First-principles data

Ti3Ta2Cu5 in P3m1 by PBEsol -> atomic volume 14.4 Å³ per atom
MnSbO₃ in R3m, (0001)-plane biaxial strain: -1% by revTPSS -> computed E_gap 0.00 eV
lutetium orthotantalate in P2₁/c by r²SCAN+rVV10 (remark: doubtful: it includes the strain energy of another functional's geometry) -> ΔHf -3.58 eV atom⁻¹
TaRuP2 in Pmm2 by PBE -> N(E) within ~0.2 eV of EF 0.503 states/eV per atom, average electron speed at the Fermi level 3.934 10⁵ m/s
CrHfCSi in R3m by PET-OMat-S (machine-learned potential) -> min. optical phonon freq. at Γ (imag. as negative) 150.9 cm-1
SnGeS₂ in Pmn2₁, strained +1.8% in shear between [001] and [100] by LDA -> computed Eg (direct) 1.072 eV
AlGaAsP in Pm, -1.5% uniaxial deformation along [010] by GFN1-xTB (tight binding) -> atomic volume 22.1 Å³ per atom
W₂S₃Se, isolated sheet by HSE06 (remark: doubtful) -> conduction band minimum below the vacuum level 3.25 eV